{"compound": "monoclinic Ta2CuPdAl2", "space_group": "C2/m, monoclinic", "method": "r2SCAN", "remark": "doubtful: two programs disagree under PBEsol", "density of states within about 0.2 eV of the Fermi level [states/eV per atom]": 0.631}
{"compound": "TaRuCo", "space_group": "P63/mmc", "system": "+3% uniaxial strain along [0001], other dimensions held", "method": "PBEsol", "density of states within about 0.2 eV of the Fermi level [states/eV per atom]": 0.671, "energy relative to the unstrained cell [meV/atom]": 16.99, "uniaxial stress, positive in tension [GPa]": 12.96}
{"compound": "orthorhombic AgInSn", "space_group": "Amm2, orthorhombic", "method": "SCAN+rVV10", "density of states within about 0.2 eV of the Fermi level [states/eV per atom]": 0.378, "mean Fermi velocity [10⁵ m/s]": 10.27}
{"compound": "cubic CaAu5", "space_group": "F-43m, cubic", "method": "r2SCAN+rVV10", "density of states within about 0.2 eV of the Fermi level [states/eV per atom]": 0.315}
{"compound": "NbIr3", "space_group": "Pm-3m", "system": "+2% uniaxial strain along [111]", "method": "SCAN", "density of states within about 0.2 eV of the Fermi level [states/eV per atom]": 0.340, "mean Fermi velocity [10⁵ m/s]": 6.473, "energy relative to the unstrained cell [meV/atom]": 11.67, "uniaxial stress, positive in tension [GPa]": 12.92}
{"compound": "orthorhombic ReFeB2", "space_group": "Amm2, orthorhombic", "method": "r2SCAN", "density of states within about 0.2 eV of the Fermi level [states/eV per atom]": 0.443, "mean Fermi velocity [10⁵ m/s]": 4.132, "spin polarisation near the Fermi level [%]": -17.40, "largest spin moment on one atom [μB]": 2.163}
{"compound": "α-Sr2CrO4", "space_group": "I4/mmm", "method": "PBEsol", "density of states within about 0.2 eV of the Fermi level [states/eV per atom]": 0.384, "spin polarisation near the Fermi level [%]": 90.25, "largest spin moment on one atom [μB]": 1.588}
{"compound": "Ti2Ni2GeSi", "space_group": "P4mm", "method": "r2SCAN-L", "density of states within about 0.2 eV of the Fermi level [states/eV per atom]": 0.498}